Calculated properties

At the r2SCAN with semicore states level, an O atom (bonded to 3 Ga at 1.83 to 1.90 Å) in gallium zinc oxide (amorphous, 1 Ga per 1 Zn) (defect-free, quenched sample 6) (remark: such values missed their lab check; a learned potential made the glass) shows a C_Q (e²qQ/h) of ¹⁷O of 5.61 MHz. According to binary-encounter-Bethe (BEB) theory on Hartree-Fock orbitals with an ωB97M-V threshold, gaseous BCl3(NMe3) (name: trichloro(trimethylamine)boron) (remark: this method missed its lab check) has a maximum total electron ionization cross section σ_max of 20.9 Å². At the LC-ωPBE-D3(BJ)/SMD//B3LYP-D4 level, the Ga-O bond-breaking reaction in wet etching of Ga silicate (cluster model [Ga(OH)3-OSi(OH)3]⁻) by aqueous H3PO4 (3 further explicit waters, etchant at 1 mol/L, a path on which the metal first binds the new group) (remark: this method missed its lab check; the change with temperature is unreliable; the metal has fewer neighbors than in many solids, so may react far more easily than its film; the metal may hold too few waters; ωB97M-V's barriers on metals are below measured ones; forms with a further bridge, which can be much lower, were left out) shows a base-10 logarithm of the per-bond Eyring rate in s⁻¹ at 80 °C and an etchant concentration of 1 mol L⁻¹ of 7.1 and a base-10 logarithm of the per-bond Eyring rate in s⁻¹ at 160 °C and an etchant concentration of 1 mol L⁻¹ of 8.1. According to HSE, iron on the gallium site next to magnesium on the gallium site in beta-Ga2O3 (C2/m) (in its lowest form at each charge) (remark: the supercell may bias an open shell's anisotropy; not checked against measurements) has a lowest principal value of the force dipole tensor at defect charge q = 0 (positive when it dilates the crystal) of -0.7 eV, a second-largest principal component of the elastic dipole tensor for charge state 0 (positive if the defect expands the lattice) of 1.0 eV and a P_1 in the 0 charge state (elastic dipole principal values ordered P_1 ≥ P_2 ≥ P_3, positive for dilatation of the crystal) of 4.5 eV. At the r2SCAN+rVV10 level, one Ar atom in a-GeSe (at one cell's bottleneck, in a ring of 7 Ge and 6 Se atoms, centred 2.15 Å from the nearest atom of the undisturbed glass, closest contact Ar to Ge 2.80 Å) (remark: not checked against measurements; a learned potential made the glass; bonds of the glass change) shows a permeation barrier (highest point on the lowest-barrier path through the glass, relative to the free gas) of 2.48 eV, an activation energy for diffusion, from the most stable site to the top of the easiest path through the glass of 2.05 eV and a zero-point energy (ZPE) correction to the energy barrier for permeation of 0.02 eV. According to LAK ΔSCF on r2SCAN geometries, a Ga atom (with a share of the trapped electrons; neighbours O at 1.85, 1.92 and 1.92 Å; nearest metal In at 2.57 Å; 5.11 Å from the defect) at an O vacancy holding one H (charge -1; as H on metal; the missing O was bonded to 1 In and 3 Ga; nearest metals Ga at 1.4 Å, Ga at 2.0 Å, Ga at 2.3 Å, In at 3.1 Å and Ga at 3.3 Å) in indium gallium oxide (amorphous, 1 In per 2 Ga) (remark: not checked against measurements; a learned potential made the glass; metals trap two of the electrons, and in HSE06 such forms are almost never as stable as charge +1; without the cell's charged background, about 0.2 eV higher per unit of positive charge) has a Ga 2p core-level shift (CLS) from the mean Ga binding energy in the pristine film of -0.69 eV. According to HSE06 on r2SCAN geometries, MgZnO2 (Pmc21) with Ce on 6.25% of the Zn sites (1.3×10²¹ cm⁻³) (ordered alloy, periodic array of neutral dopants, at the undoped r2SCAN lattice, no spin-orbit coupling) (remark: not checked against measurements) has a valence-band shift ΔE_v relative to the undoped crystal, aligned at the host cores of -0.050 eV, a valence-band-edge spectral weight after doping of 89 %, a Ce character of the VBM of 0.1 %, a conduction-band shift ΔE_c relative to the undoped crystal, aligned at the host cores of -0.113 eV, a retained spectral weight at the conduction band minimum (CBM) of 93 % and a projection of the CBM state onto Ce of 2.3 %. According to r²SCAN, an In atom (with a share of the trapped electrons; neighbours O at 2.09, 2.38, 2.38, 2.39 and 2.48 Å; nearest metal Zn at 2.75 Å; 2.98 Å from the defect) at interstitial H (charge -1; as a hydroxyl; nearest metals Zn at 2.4 Å, Zn at 2.5 Å, Zn at 2.8 Å, Zn at 2.8 Å and Zn at 2.8 Å) in amorphous In-Zn oxide (In:Zn = 1:1) (remark: a learned potential made the glass; it may ionize in a larger cell; metals trap two of the electrons, and in HSE06 such forms are almost never as stable as charge +1) has an increase in s-electron count within the atomic sphere relative to the same atom without the defect of 0.15. According to r²SCAN, hafnium on the yttrium site next to an oxygen-site vacancy in C-type Y2O3 (charge +1, on the Y site with 6 O at 2.25 to 2.33 Å, atom: O with 1 Hf at 2.09 Å and 3 Y at 2.30 to 2.37 Å, 2.1 Å from the defect) (remark: the vacancy's electrons may be shared out unevenly) has a ground-state partial charge on oxygen from Bader analysis of -1.43 e and a Bader charge difference Δq of O (defective minus pristine crystal) of 0.04 e. At the r2SCAN ΔSCF level, N on O's site next to Y on Zr's site in HfZrO4 (Pc) (polar orthorhombic phase, Hf and Zr in alternate (001) planes, charge +2, on the O site with 2 Hf at 2.04 to 2.13 Å and 1 Zr at 2.17 Å, atom: Y with 7 O at 2.14 to 2.98 Å, part of the defect) (remark: such values missed their lab check, which had only other elements) shows an Y 3d binding energy minus that of yttrium substituting for hafnium in charge state -1 of 0.73 eV, an initial-state term of ΔE_B(Y 3d) (reference: Y on the Hf site, defect charge -1) of 0.76 eV and an Y 3d XPS shift due to final-state effects (referenced to yttrium substituting for hafnium in the -1 charge state) of -0.03 eV. At the r2SCAN+rVV10//rev-vdW-DF2 level, the reaction AlCl4* → AlCl3* + Cl* on Al/Ru-terminated RuAl(110) (remark: this method puts whole depositions too far uphill; the slab's lower magnetic state isn't used) shows a ΔE_rxn (species adsorbed separately) of -0.67 eV. At the harmonic transition-state theory on rev-vdW-DF2 level, SiH3N(CH3)2* → SiH2N(CH3)2* + H* on CoSi2(111), Si-terminated, 1.3 iPr-amd nm⁻² precoverage (1.49 nm² cell, iPr-amd: N,N'-diisopropylacetamidinate) (remark: this method missed its lab check on clean surfaces' barriers; any barrier to entering the layer is left out; may be too fast, as any rise to the separated fragments isn't counted) shows a log₁₀ of the reaction probability per gas-surface collision at 300 °C, without blocking by the layer of -7.8. At the r2SCAN-D4//ωB97X-D3(BJ) level, the encounter complex in the gas-phase protolytic reaction of WO(OH)Cl3 with H2O yielding WO(OH)2Cl2 and HCl (singlet) (remark: not checked against measurements) shows an enthalpy at 298 K with respect to the infinitely separated reactants of -66.2 kJ mol⁻¹. According to PBEsol + non-self-consistent spin-orbit coupling on rescaled r2SCAN geometries, an unsupported 1.66-nm-thick nanosheet with (101) faces, made of IrSi (Pnma) (24 atomic layers, both faces Ir-terminated and cut 0.21 Å above the next Si layer, 300 K, current along [010]) (remark: not checked against measurements; functionals differ widely on its moments) has a width-normalised Sharvin conductance G_Sh/W of 13.9 G₀/nm, a Sharvin conductance per unit area of 0.651 ×10¹⁵ S/m², a Sharvin conductance per unit area relative to the bulk value of 0.957 and a CRTA conductivity divided by the bulk value at identical τ of 0.689. At the r²SCAN level, an H atom (neighbours Zn at 1.67 Å (which has 3 O), Zn at 1.70 Å (4 O); nearest O at 2.46 and 2.54 Å) at an O vacancy holding one H (charge -1; as H on metal; the missing O was bonded to 4 Zn; nearest metals Zn at 1.6 Å, Zn at 1.6 Å, Zn at 1.8 Å, Zn at 2.1 Å and Zn at 3.3 Å) in amorphous In-Zn oxide (In:Zn = 1:2) (remark: such values missed their lab check, which had only other elements; a learned potential made the glass; it may ionize in a larger cell; metals trap two of the electrons, and in HSE06 such forms are almost never as stable as charge +1; the sign means little, as η is near 1) shows an electric quadrupole coupling constant C_Q of the ²H nucleus of -0.042 MHz and a η (EFG) of 0.89. According to PBE0-D3(BJ)//ωB97X-D3(BJ), the addition reaction Mo((CH3)3CN)2(N(CH3)2)2 + CH3OH → Mo((CH3)3CNH)((CH3)3CN)(N(CH3)2)2(CH3O) in the gas phase (remark: not checked against measurements) has a heat of reaction ΔH at 298 K of -21.0 kJ mol⁻¹.